| crystal | symmetry | functional | result |
|---|---|---|---|
| Fe1 Ti1 Zn1 | I4mm | r²SCAN | 3d-projected local density of states at the Fermi level per eV per titanium atom 0.70; 3d-projected local density of states at the Fermi level per eV per iron atom 1.02; 3d-projected local density of states at the Fermi level per eV per zinc atom 0.017 |
| Ga2 O9 Sb1 Sr3 | P-3m1 | r²SCAN | 4d-projected local density of states at the Fermi level per eV per strontium atom 0.023; 4s-projected local density of states at the Fermi level per eV per gallium atom 0.00; 4p-projected local density of states at the Fermi level per eV per gallium atom 0.004; 5s-projected local density of states at the Fermi level per eV per antimony atom 0.00; 5p-projected local density of states at the Fermi level per eV per antimony atom 0.002; 2p-projected local density of states at the Fermi level per eV per oxygen atom 0.36 |
| Si1 Sr2 Zn7 | P-4m2 | r²SCAN | 4d-projected local density of states at the Fermi level per eV per strontium atom 0.77; 3d-projected local density of states at the Fermi level per eV per zinc atom 0.009; 3p-projected local density of states at the Fermi level per eV per silicon atom 0.40 |
| Ge2 In3 Mg3 Ni1 | P-62m | r²SCAN | 3d-projected local density of states at the Fermi level per eV per nickel atom 0.12; 5s-projected local density of states at the Fermi level per eV per indium atom 0.041; 5p-projected local density of states at the Fermi level per eV per indium atom 0.13; 4s-projected local density of states at the Fermi level per eV per germanium atom 0.018; 4p-projected local density of states at the Fermi level per eV per germanium atom 0.36 |
| Ga2 Mg3 Sn2 | C2/m | r²SCAN | 4s-projected local density of states at the Fermi level per eV per gallium atom 0.10; 4p-projected local density of states at the Fermi level per eV per gallium atom 0.33; 5s-projected local density of states at the Fermi level per eV per tin atom 0.031; 5p-projected local density of states at the Fermi level per eV per tin atom 0.42 |
| L12 LuPd3 | - | r²SCAN | 5d-projected local density of states at the Fermi level per eV per lutetium atom 0.33; 4f-projected local density of states at the Fermi level per eV per lutetium atom 0.002; 4d-projected local density of states at the Fermi level per eV per palladium atom 0.40 |
| B4 U1 V1 | Pbam | r²SCAN | 6d-projected local density of states at the Fermi level per eV per uranium atom 0.20; 5f-projected local density of states at the Fermi level per eV per uranium atom 1.31; 3d-projected local density of states at the Fermi level per eV per vanadium atom 0.94; 2p-projected local density of states at the Fermi level per eV per boron atom 0.054 |
| Al4 Cr2 Zr1 | I4/mmm | r²SCAN | 4d-projected local density of states at the Fermi level per eV per zirconium atom 0.38; 3d-projected local density of states at the Fermi level per eV per chromium atom 0.20; 3p-projected local density of states at the Fermi level per eV per aluminum atom 0.055 |
| Ba2 Pd3 Sb4 Sc1 | P-4m2 | r²SCAN+rVV10 | 5d-projected local density of states at the Fermi level per eV per barium atom 0.19; 3d-projected local density of states at the Fermi level per eV per scandium atom 0.51; 4d-projected local density of states at the Fermi level per eV per palladium atom 0.30; 5s-projected local density of states at the Fermi level per eV per antimony atom 0.027; 5p-projected local density of states at the Fermi level per eV per antimony atom 0.34 |
| P1 Sn3 Zr5 | P63/mcm | r²SCAN | 4d-projected local density of states at the Fermi level per eV per zirconium atom 0.63; 5s-projected local density of states at the Fermi level per eV per tin atom 0.006; 5p-projected local density of states at the Fermi level per eV per tin atom 0.095; 3p-projected local density of states at the Fermi level per eV per phosphorus atom 0.18 |
| Eu1 Zn2 | Imma | r²SCAN | 5d-projected local density of states at the Fermi level per eV per europium atom 0.89; 4f-projected local density of states at the Fermi level per eV per europium atom 0.50; 3d-projected local density of states at the Fermi level per eV per zinc atom 0.007 |
| Ga3 Ir1 Ti2 | P63/mmc | r²SCAN | 3d-projected local density of states at the Fermi level per eV per titanium atom 0.77; 5d-projected local density of states at the Fermi level per eV per iridium atom 0.27; 4s-projected local density of states at the Fermi level per eV per gallium atom 0.051; 4p-projected local density of states at the Fermi level per eV per gallium atom 0.21 |
| Au3 Cr1 Ti4 | P4/mmm | r²SCAN | 3d-projected local density of states at the Fermi level per eV per titanium atom 0.85; 3d-projected local density of states at the Fermi level per eV per chromium atom 0.70; 5d-projected local density of states at the Fermi level per eV per gold atom 0.11 |
| Bi2 Co1 Tm6 | P-62m | r²SCAN+rVV10 | 5d-projected local density of states at the Fermi level per eV per thulium atom 0.56; 3d-projected local density of states at the Fermi level per eV per cobalt atom 0.24; 6s-projected local density of states at the Fermi level per eV per bismuth atom 0.008; 6p-projected local density of states at the Fermi level per eV per bismuth atom 0.073 |
| Bi1 Pd2 Sc1 | Fm-3m | r²SCAN | 3d-projected local density of states at the Fermi level per eV per scandium atom 0.60; 4d-projected local density of states at the Fermi level per eV per palladium atom 0.13; 6s-projected local density of states at the Fermi level per eV per bismuth atom 0.033; 6p-projected local density of states at the Fermi level per eV per bismuth atom 0.15 |
| Au1 Ca8 Pt2 | Cm | r²SCAN | 3d-projected local density of states at the Fermi level per eV per calcium atom 0.52; 5d-projected local density of states at the Fermi level per eV per platinum atom 0.094; 5d-projected local density of states at the Fermi level per eV per gold atom 0.039 |
| B2 Fe1 Mo1 W1 | Imm2 | r²SCAN | 5d-projected local density of states at the Fermi level per eV per tungsten atom 0.44; 4d-projected local density of states at the Fermi level per eV per molybdenum atom 0.53; 3d-projected local density of states at the Fermi level per eV per iron atom 0.77; 2p-projected local density of states at the Fermi level per eV per boron atom 0.071 |
| Mg4Pd15Bi | P4/mmm | r²SCAN | 4d-projected local density of states at the Fermi level per eV per palladium atom 0.84; 6s-projected local density of states at the Fermi level per eV per bismuth atom 0.036; 6p-projected local density of states at the Fermi level per eV per bismuth atom 0.32 |
| Ga1 Sb2 Y6 | P-62m | r²SCAN+rVV10 | 4d-projected local density of states at the Fermi level per eV per yttrium atom 0.92; 4s-projected local density of states at the Fermi level per eV per gallium atom 0.036; 4p-projected local density of states at the Fermi level per eV per gallium atom 0.22; 5s-projected local density of states at the Fermi level per eV per antimony atom 0.007; 5p-projected local density of states at the Fermi level per eV per antimony atom 0.088 |
| Al1 Fe1 Ir1 Nb1 | F-43m | r²SCAN | 4d-projected local density of states at the Fermi level per eV per niobium atom 0.29; 3d-projected local density of states at the Fermi level per eV per iron atom 0.45; 5d-projected local density of states at the Fermi level per eV per iridium atom 0.23; 3p-projected local density of states at the Fermi level per eV per aluminum atom 0.14 |
| ordered In0.75Ga0.25 | P4/mmm | r²SCAN | 5s-projected local density of states at the Fermi level per eV per indium atom 0.14; 5p-projected local density of states at the Fermi level per eV per indium atom 0.29; 4s-projected local density of states at the Fermi level per eV per gallium atom 0.15; 4p-projected local density of states at the Fermi level per eV per gallium atom 0.30 |
| HfCo4Rh | F-43m | r²SCAN | 5d-projected local density of states at the Fermi level per eV per hafnium atom 0.66; 3d-projected local density of states at the Fermi level per eV per cobalt atom 0.71; 4d-projected local density of states at the Fermi level per eV per rhodium atom 0.38 |
| CoPd2Te6 | C2/m | r²SCAN+rVV10 | 3d-projected local density of states at the Fermi level per eV per cobalt atom 0.41; 4d-projected local density of states at the Fermi level per eV per palladium atom 0.19; 5s-projected local density of states at the Fermi level per eV per tellurium atom 0.021; 5p-projected local density of states at the Fermi level per eV per tellurium atom 0.33 |
| In3 Mg1 | Pm-3m | r²SCAN | 5s-projected local density of states at the Fermi level per eV per indium atom 0.11; 5p-projected local density of states at the Fermi level per eV per indium atom 0.25 |
| Mg2 Y13 | P-1 | r²SCAN | 4d-projected local density of states at the Fermi level per eV per yttrium atom 0.78 |
| Au10 In6 Zn1 | C2/m | r²SCAN | 5d-projected local density of states at the Fermi level per eV per gold atom 0.072; 3d-projected local density of states at the Fermi level per eV per zinc atom 0.005; 5s-projected local density of states at the Fermi level per eV per indium atom 0.13; 5p-projected local density of states at the Fermi level per eV per indium atom 0.34 |
| Pd1 Pt1 Sr2 | P4/mmm | r²SCAN | 4d-projected local density of states at the Fermi level per eV per strontium atom 0.22; 4d-projected local density of states at the Fermi level per eV per palladium atom 0.14; 5d-projected local density of states at the Fermi level per eV per platinum atom 0.088 |
| Cr3Si-type V3Pt | - | r²SCAN | 3d-projected local density of states at the Fermi level per eV per vanadium atom 1.11; 5d-projected local density of states at the Fermi level per eV per platinum atom 0.42 |
| In1 P1 Pb1 Sr2 | P21/m | r²SCAN+rVV10 | 4d-projected local density of states at the Fermi level per eV per strontium atom 0.037; 5s-projected local density of states at the Fermi level per eV per indium atom 0.005; 5p-projected local density of states at the Fermi level per eV per indium atom 0.051; 6s-projected local density of states at the Fermi level per eV per lead atom 0.00; 6p-projected local density of states at the Fermi level per eV per lead atom 0.017; 3p-projected local density of states at the Fermi level per eV per phosphorus atom 0.009 |
| Ca2 Ge1 Rh3 | R-3m | r²SCAN | 3d-projected local density of states at the Fermi level per eV per calcium atom 0.14; 4d-projected local density of states at the Fermi level per eV per rhodium atom 0.59; 4s-projected local density of states at the Fermi level per eV per germanium atom 0.036; 4p-projected local density of states at the Fermi level per eV per germanium atom 0.41 |
| Ag1 Sr2 Zn3 | Fmmm | r²SCAN | 4d-projected local density of states at the Fermi level per eV per strontium atom 0.85; 4d-projected local density of states at the Fermi level per eV per silver atom 0.037; 3d-projected local density of states at the Fermi level per eV per zinc atom 0.006 |
| Cr1 Pd2 Te6 | C2/m | r²SCAN+rVV10 | 4d-projected local density of states at the Fermi level per eV per palladium atom 0.087; 3d-projected local density of states at the Fermi level per eV per chromium atom 0.14; 5s-projected local density of states at the Fermi level per eV per tellurium atom 0.005; 5p-projected local density of states at the Fermi level per eV per tellurium atom 0.41 |